Calculated properties

Formula, Space group, Case, Theory, Remark, Result, experiment
Zr₂Si, I4/mcm, "Cd substitutional on Si, 12.5% Cd doping", vdW-DF-cx, -, mean density of states in a window of roughly ±0.4 eV centred on E_F 0.736 states/eV per atom, -
ScZrZn₂, P4/mmm, -, PET-OMAD-S (machine-learned potential), -, arithmetic mean of the Voigt and Reuss shear moduli 40.22 GPa; Young's modulus (Voigt–Reuss–Hill average) 105.3 GPa; second-order elastic constant C11 117.0 GPa; second-order elastic constant C12 76.22 GPa; second-order elastic constant C13 81.02 GPa; second-order elastic constant C33 116.2 GPa, -
Co2N, P-31m, "(11-20) surface, 6.9 Å film", DFT (PBEsol), doubtful, magnetic moment per atom 0.10 μB/atom, -
HfTi₃C₂N₂, P4/mmm, "Sn substitutional on Ti (next to 4 C and 2 N), 1 of 12 replaced", r2SCAN meta-GGA, -, mean density of states in a window of roughly ±0.4 eV centred on E_F 0.287 states/eV per atom, -
MgCdZn₂O₄, Cmmm, "N substitutional on O (next to 2 Cd, 2 Mg and 2 Zn), 1 of 16 replaced", HSE06 hybrid DFT, doubtful, computed widest gap in the density of states around E_F 1.240 eV, -
MgSc6SnN8, P-42m, "neutral N vacancy (next to 1 Mg and 3 Sc), 32-atom cell", HSE06 hybrid DFT, -, average nearest-neighbor outward relaxation at the defect site 0.068 Å; maximum change in position of a host atom 0.104 Å, -
Ruddlesden-Popper Ba2SnO4, I4/mmm, "Nb substituting for Sn, 1 in 5", SOGGA, -, computed widest gap in the density of states around E_F 2.970 eV; computed E_LUMO − E_HOMO 0.000 eV, -
β-ZnP2, P21/c, -, DFT (PBEsol), -, computed widest gap in the density of states around E_F 0.672 eV; computed E_LUMO − E_HOMO 0.672 eV, "band gap 1.6 eV (black modification (type 2), single crystal, 2 K, from D exciton series, E perpendicular to c)"
RhSbS₃, -, "Sn substitutional on Rh in a sheet, 1 of 8 replaced", r2SCAN meta-GGA, doubtful, work function φ 5.09 eV, -
CaMg₅Ga₂, Immm, "Ge substitutional on Ga, 1 of 6 replaced", MS-B86bl, -, mean density of states in a window of roughly ±0.4 eV centred on E_F 0.366 states/eV per atom, -
CdGa₂GeO₆, C2/c, -, DFT (PBEsol), without LO-TO splitting, highest phonon wavenumber at q = 0 (without LO–TO splitting) 793 1/cm, -
CaMg₂Au₃, P4/mmm, -, PET-OMat-S (machine-learned potential), -, second-order elastic constant C44 32.95 GPa; ν (Hill average) 0.332; longitudinal wave speed c_L in a polycrystal 3.223 km s⁻¹; polycrystalline transverse sound velocity 1.617 km s⁻¹; Debye characteristic temperature from elastic data 199.1 K, -
Hf5Cu3, P4/mmm, "neutral Hf vacancy (site 3 of 3), 32-atom cell", r2SCAN+SOC, -, mean density of states in a window of roughly ±0.4 eV centred on E_F 0.888 states/eV per atom, -
Sc₃RuAg₂, P4/mmm, "neutral missing Ru atom, supercell size: 24 atoms, reference: pure elements", WC, doubtful: it includes the strain energy of another functional's geometry, defect formation enthalpy ΔH_f 2.16 eV, -
Pt₃Ni₂Al(0 1 0) surface, Cmmm, 11.6 Å thick, HSE06 hybrid DFT, doubtful: it includes the strain energy of another functional's geometry, specific surface energy 1.84 J m⁻², -
HfFeNiSi₂, I4̄m2, "Zn substitutional on Si, 1 of 10 replaced", r2SCAN meta-GGA, -, "cell parameter a 3.730 Å; unit-cell parameter c 9.603 Å; doped-site bond distance d_avg, averaged over the 5 nearest neighbours 2.329 Å; relative variation of the volume per atom 0.784 %", -
TiTa₄Mn₅(1 1 0) surface, P4/mmm, 6.4 Å thick, DFT (PBEsol), -, computed E_gap 0.00 eV, -
Fe₆Co₄PtNi, P4mm, -, DFT (PBEsol), -, bulk modulus 216 GPa, -
Ga₃AlN₂As₂, Pm, "neutral Al-on-As antisite defect (next to 4 Ga), supercell size: 32 atoms, reference: pure elements", HSE06 hybrid DFT, doubtful: it includes the strain energy of another functional's geometry, defect formation enthalpy ΔH_f -0.26 eV, -
Rb₂CaBr₄, C2/m, "Se substitutional on Br (next to 2 Ca), 1 of 20 replaced", r2SCAN meta-GGA, -, energy of substitution 2.64 eV, -
SrPt₃Ga₂, P6/mmm, -, DFT (PBEsol), -, arithmetic mean of the Voigt and Reuss shear moduli 69.47 GPa; Young's modulus (Voigt–Reuss–Hill average) 179.7 GPa; second-order elastic constant C11 231.2 GPa; second-order elastic constant C12 81.06 GPa; second-order elastic constant C13 105.5 GPa; second-order elastic constant C33 268.7 GPa, -
Ta₃W₃Mo, R3m, "neutral missing Mo atom, supercell size: 28 atoms, reference: pure elements", r2SCAN+SOC, -, defect formation enthalpy ΔH_f 4.99 eV, -
TiWSi, Pnma, "neutral missing Ti atom, supercell size: 24 atoms, reference: pure elements", r2SCAN-L, doubtful: it includes the strain energy of another functional's geometry, defect formation enthalpy ΔH_f 3.40 eV, -
hexagonal BaBr₂, -, -, GW (G0W0@r2SCAN), -, computed E_gap 5.82 eV, -
BiSbSe₃, Pmn2₁, "sheet, thickness of 3 layers", r2SCAN+D4, -, average electron effective mass 0.25 m0, -
ZnFePO5, P-1, -, PBEsol+DMFT, -, long-time d-shell moment in the paramagnet (maximum over sites) 4.695 Bohr magnetons; largest instantaneous d-shell moment m_inst 4.722 Bohr magnetons, -
Al₂O₃(0 0 1) surface, C2/c, 11.6 Å thick, sX-LDA, -, ionisation energy 7.67 eV, -
ZrNb₂Al, P4/mmm, "Sn substitutional on Al, 1 of 8 replaced", r2SCAN meta-GGA, -, mean density of states in a window of roughly ±0.4 eV centred on E_F 0.875 states/eV per atom, -
Ta₃W₂Mo(1 1 0) surface, P4/mmm, 4.5 Å thick, SCAN+rVV10, -, mean density of states in a window of roughly ±0.2 eV centred on E_F 1.216 states/eV per atom, -
InGa₅P₆, Pmm2, "neutral In-on-Ga antisite defect (site 2 of 3), supercell size: 24 atoms, reference: pure elements", DFT-LDA, doubtful: it includes the strain energy of another functional's geometry, defect formation enthalpy ΔH_f 0.37 eV, -
Re₄Al₁₁, P1̄, "Ge substitutional on Al (site 2 of 6), 9.09% Ge doping", r2SCAN meta-GGA, -, "cell parameter a 5.067 Å; lattice constant b 5.200 Å; unit-cell parameter c 8.954 Å; doped-site bond distance d_avg, averaged over the 11 nearest neighbours 2.790 Å; relative variation of the volume per atom -0.250 %", -
Mg₆PtAg₂(101̄1) surface, P3̄m1, 3.7 Å thick, DFT (PBEsol), doubtful, mean density of states in a window of roughly ±0.2 eV centred on E_F 0.503 states/eV per atom, -